| Crystal | Case | Theory | Remark | Result |
|---|---|---|---|---|
| bare Ru(10-10) slab | reaction [C6H5N]H* + Ru(EtCp)2 → [C6H5N]Ru(EtCp)* + EtCpH (Ru(EtCp)2 = bis(ethylcyclopentadienyl)ruthenium) at a full inhibitor layer of aniline (bound by aniline → C6H6N* + ½ H2; 3.3 per nm²), cell footprint 0.92 nm², gas pressure set to 10 Pa | transition-state theory on optB88-vdW//r2SCAN+rVV10 | not checked against measurements; a spectator ligand has slipped on or left its metal; an unconfirmed saddle; crowded by its periodic images; its electronic state is in doubt; r2SCAN+rVV10's magnetism here may be an artefact; the separated products may be too high; with estimated vibrations | log10 of the net rate per site in s⁻¹, ignoring competing reactions (150 °C) -22.6; log10 of the net rate per site in s⁻¹, ignoring competing reactions (250 °C) -18.3; log10 of the net rate per site in s⁻¹, ignoring competing reactions (350 °C) -15.4 |
| Cu2O(100) with 5.6 bridging OH per nm² (a model of copper's native oxide), carrying the product of O-H* + MoO2(acac)2 → O-MoO2(acac)* + Hacac | reaction MoO2(acac)* + H2 → MoHO(OH)(acac)*, simulation cell cross-section 1.43 nm² | r2SCAN+rVV10 | the precursor's own reaction is doubtful | length of the new H-O bond in the product 0.97 Å; length of the new Mo-H bond in the product 1.71 Å |
| amorphous HfO<sub>2</sub> with 6.7×10¹⁴ OH/cm² | reaction O-H* + HfCl4 → O-HfCl3* + HCl at a full inhibitor layer of CF3C2H4SH (bound by CF3C2H4SH + OH* → C3H4SF3* + H2O; 3.3 per nm²), simulation cell cross-section 1.19 nm² | ωB97M-V//r2SCAN+rVV10 | not checked against measurements; one patch of a glass that a learned potential made | reaction energy (from the separated reactants to the adsorbed products) -1.06 eV |
| bare W(110) | reaction [C4H9O3P]H* + MoF6 → [C4H9O3P]MoF5* + HF at a full inhibitor layer of butylphosphonic acid (bound by BuPO3H2 → PC4H10O3* + ½ H2; 5.4 per nm²), less one molecule per cell,, 1.48 nm² cell | rev-vdW-DF2//r2SCAN+rVV10 | not checked against measurements; a higher saddle may lie on the way; an unconfirmed saddle; the reference layer relaxed to a lower form | transition-state energy (relative to the separated reactants) -1.81 eV; activation barrier (from the adsorbed state) 0.94 eV |
| amorphous Al<sub>2</sub>O<sub>3</sub> with 7.2×10¹⁴ OH/cm² | reaction O-H* + AsH3 → O-AsH2* + H2 (with that O pulled off the surface in the product's settled form, so that the unit has no bond to the surface), cell footprint 1.11 nm², gas pressure set to 10 Pa | transition-state theory on HSE06-D3(BJ)//r2SCAN+rVV10 | not checked against measurements; a product has no bond to the surface, and might desorb; includes a surface proton's move; one patch of a glass that a learned potential made; the slab has a lower form | log10 of the rate constant of desorption of the gaseous product in s⁻¹ (250 °C) 12.8 |
| bare Cu(100) slab | HfCl4 adsorbed on a full inhibitor layer of butanethiol (bound by BuSH → C4H9S* + ½ H2; 5.9 per nm²), simulation cell cross-section 1.01 nm² | optB88-vdW//r2SCAN+rVV10 | not checked against measurements | molecular adsorption energy (negative if bound) -0.45 eV |
| bare TiN(100) surface | reaction LaCp3 → C15H14La* + H* (by C-H scission, on the surface's metal atoms; LaCp3 = tris(cyclopentadienyl)lanthanum), cell footprint 1.16 nm², gas pressure set to 10 Pa | transition-state theory on optB88-vdW//r2SCAN+rVV10 | r2SCAN+rVV10 missed its lab check on sticking probabilities; assumes that the H is carried off | log10 of the net rate per site in s⁻¹, ignoring competing reactions (150 °C) 1.1; log10 of the net rate per site in s⁻¹, ignoring competing reactions (250 °C) 0.9; log10 of the net rate per site in s⁻¹, ignoring competing reactions (350 °C) 0.6; log10 of the net rate per site in s⁻¹, ignoring competing reactions (450 °C) 0.4 |
| amorphous MoO<sub>3</sub> with 4.1 OH/nm² (model of the native oxide on Mo) | reaction [C2H5O]* + HfCl4 → Cl* + [C2H5O]HfCl3 at a full inhibitor layer of ethanol (bound by EtOH + OH* → C2H5O* + H2O; 3.4 per nm²), less one molecule per cell,, simulation cell cross-section 1.46 nm² | rev-vdW-DF2//r2SCAN+rVV10 | not checked against measurements; one patch of a glass that a learned potential made; other bonds change too | reaction energy (from the separated reactants to the separated products) 0.12 eV |
| amorphous Ta<sub>2</sub>O<sub>5</sub> with 4.7×10¹⁴ OH/cm² | tricarbonyl(trimethylenemethane)ruthenium adsorbed on a full inhibitor layer of butylphosphonic acid (bound by BuPO3H2 + OH* → PC4H10O3* + H2O; 4.7 per nm²), less one molecule per cell,, cell footprint 1.27 nm², gas pressure set to 10 Pa | transition-state theory on r2SCAN+rVV10 | not checked against measurements; one patch of a glass that a learned potential made; the reference layer relaxed to a lower form; the slab has a lower form; with estimated vibrations | log10 of the equilibrium fractional coverage by the intact molecule, ignoring reactions (250 °C) -8.0 |
| CoSi<sub>2</sub>(111) terminating in a Si-Co-Si sandwich layer, without adsorbates | reaction Hf(NMe2)4 → Hf(NMe2)3* + NMe2* (Hf(NMe2)4 = tetrakis(dimethylamido)hafnium) at a full inhibitor layer of aniline (bound by aniline → C6H6N* + H*; 3.6 per nm²), less one molecule per cell,, simulation cell cross-section 1.10 nm² | rev-vdW-DF2//r2SCAN+rVV10 | not checked against measurements; from a constrained structure, not a true saddle | transition-state energy (relative to the separated reactants) 1.96 eV; activation barrier (from the adsorbed state) 2.77 eV; shift of the transition-state energy by the inhibitor (inhibited less uninhibited surface, each at its best site) 4.55 eV |
| Ge(100)-(2×1), with one H on each dimer atom | aniline adsorbed, 1.28 nm² cell | ωB97M-V//r2SCAN+rVV10 | not checked against measurements | molecular adsorption energy (negative if bound) -0.47 eV |
| Si(100)-(2×1), with one NH2 and one H on each dimer, and every NH2 on the same side of the row | reaction N-H* + Hf(NEtMe)4 → N-Hf(NEtMe)3* + HNEtMe (Hf(NEtMe)4 = tetrakis(ethylmethylamido)hafnium), 1.18 nm² cell, gas at 10 Pa | transition-state theory on optB88-vdW//r2SCAN+rVV10 | r2SCAN+rVV10 missed its lab check on sticking probabilities; crowded by its periodic images | Arrhenius activation energy of the reaction from the adsorbed state (250 °C) 0.25 eV; log10 of the rate constant of the reaction from the adsorbed state in s⁻¹ (250 °C) 9.8; log10 of the reverse rate constant in s⁻¹ (250 °C) 8.7; log10 of the reaction probability per collision (250 °C) -0.8 |
| amorphous Si3N4 with 4.3 NH2 and 4.3 NH per nm² | reaction C2H2N3* + H2O → triazole + OH* at a full inhibitor layer of 1,2,4-triazole (bound by triazole + NH2* → C2H2N3* + NH3; 3.4 per nm²), 1.16 nm² cell, gas at 10 Pa | transition-state theory on rev-vdW-DF2//r2SCAN+rVV10 | r2SCAN+rVV10 missed its lab check on layers' densities and losses; its edge-sharing tetrahedra may be unusually reactive; one patch of a glass that a learned potential made; the slab has a lower form | Arrhenius activation energy of desorption of the gaseous product (250 °C) 0.87 eV; log10 of the rate constant of desorption of the gaseous product in s⁻¹ (250 °C) 8.4 |
| bare NiAl(110) | reaction MoCl5 → MoCl4* + Cl* at a full inhibitor layer of butanethiol (bound by BuSH → C4H9S* + ½ H2; 6.5 per nm²), 0.92 nm² cell, gas at 10 Pa | transition-state theory on optB88-vdW//r2SCAN+rVV10 | not checked against measurements; a higher saddle may lie on the way; a surface atom is drawn up, over an unknown barrier; an unconfirmed saddle; the adsorbed precursor is ionized, so this holds only at about one per cell; the inhibitors move aside, over an unknown barrier; the product can fall back, so it assumes a further step that takes 1 s; with estimated vibrations | log10 of the net rate per site in s⁻¹, ignoring competing reactions (250 °C) -16.6; log10 of the net rate per site in s⁻¹, ignoring competing reactions (400 °C) -16.0; log10 of the net rate per site in s⁻¹, ignoring competing reactions (550 °C) -15.6 |
| disordered RuO<sub>2</sub> on Ru(0001) with an OH density of 3.8 nm⁻² (ruthenium native-oxide model) | reaction O-H* + HfCpCl3 → O-HfCl3* + CpH (HfCpCl3 = trichloro(cyclopentadienyl)hafnium), simulation cell cross-section 1.57 nm² | RPBE//r2SCAN+rVV10 | r2SCAN+rVV10 missed its lab check on barriers; a structure isn't fully relaxed; includes a change of the surface's moments; its electronic state is in doubt; one patch of a glass that a learned potential made | activation barrier (from the adsorbed state) 1.13 eV |
| bare cubic TaN(100), distorted | reaction HfCp(NMe2)3 → C11H22HfN3* + H* (by C-H scission, on the surface's metal atoms; HfCp(NMe2)3 = (cyclopentadienyl)tris(dimethylamido)hafnium), 1.54 nm² cell, gas at 10 Pa | transition-state theory on rev-vdW-DF2//r2SCAN+rVV10 | this method missed its lab check on sticking probabilities; a structure isn't fully relaxed; includes a rearrangement of the surface; its electronic state is in doubt; the ideal slab's distortion is peculiar to this cell; with estimated vibrations | log10 of the net rate per site in s⁻¹, ignoring competing reactions (150 °C) 1.7; log10 of the net rate per site in s⁻¹, ignoring competing reactions (250 °C) 3.7; log10 of the net rate per site in s⁻¹, ignoring competing reactions (350 °C) 4.0; log10 of the net rate per site in s⁻¹, ignoring competing reactions (450 °C) 4.0 |
| α-cristobalite SiO2(101) with 4.9 NH2 per nm² | (cyclopentadienyl)tris(dimethylamido)hafnium adsorbed, 1.63 nm² cell | optB88-vdW//r2SCAN+rVV10 | not checked against measurements; the slab has a lower form; the surface is metastable, as it has a lower form | molecular adsorption energy (negative if bound) -1.08 eV |
| hydroxylated m-ZrO<sub>2</sub>(-111), bridging OH coverage 4.5 nm⁻² | reaction Ru(acac)2(CO)2 → Ru(acac)2(CO)* + CO (Ru(acac)2(CO)2 = bis(acetylacetonato)dicarbonylruthenium), simulation cell cross-section 1.33 nm² | optB88-vdW//r2SCAN+rVV10 | r2SCAN+rVV10 missed its lab check on barriers; crowded by its periodic images; includes a rearrangement of the surface; the adsorbed molecule has a nearly broken bond | activation barrier (from the adsorbed state) 2.65 eV |
| bare Mo(110) slab | reaction Si(OH)(OtBu)3 → Si(OH)(OtBu)2* + OtBu* (Si(OH)(OtBu)3 = tris(tert-butoxy)(hydroxy)silane) at a full inhibitor layer of aniline (bound by aniline → C6H6N* + ½ H2; 2.6 per nm²), cell footprint 1.54 nm², gas pressure set to 10 Pa | transition-state theory on optB88-vdW//r2SCAN+rVV10 | not checked against measurements; from a constrained structure, not a true saddle; with estimated vibrations | log10 of the rate constant of the reaction from the adsorbed state in s⁻¹ (250 °C) -34.7 |
| wurtzite-type CoO(0001) surface with a bridging OH coverage of 5.7 nm⁻² (model of the native oxide of Co) | reaction MoO2Cl2 → MoO2Cl* + Cl* at a full inhibitor layer of aniline (bound by aniline + OH* → C6H6N* + H2O; 3.6 per nm²), less one molecule per cell,, simulation cell cross-section 1.40 nm² | rev-vdW-DF2//r2SCAN+rVV10 | not checked against measurements; other bonds change too; this method nearly closes the oxide's gap | reaction energy (from the separated reactants to the adsorbed products) -2.74 eV |
| bare Pt(111) | reaction MoCl5 → MoCl4* + Cl* at a full inhibitor layer of butanal (bound by butanal → C4H7O* + ½ H2; 5.4 per nm²), 1.67 nm² cell | r2SCAN+rVV10 | not checked against measurements; a product has no bond to the surface, and might desorb; the inhibitors move aside, over an unknown barrier; the reference layer relaxed to a lower form | reaction energy (from the separated reactants to the adsorbed products) -0.52 eV |
| clean C54-TiSi<sub>2</sub>(001) surface | H2 adsorbed on a full inhibitor layer of bis(dimethylamino)dimethylsilane (bound by SiMe2(NMe2)2 → SiC4H12N* + C2H6N*; 1.3 per nm²), simulation cell cross-section 1.57 nm² | optB88-vdW//r2SCAN+rVV10 | r2SCAN+rVV10 missed its lab check on layers' densities and losses; the slab has a lower form | molecular adsorption energy (negative if bound) -0.25 eV |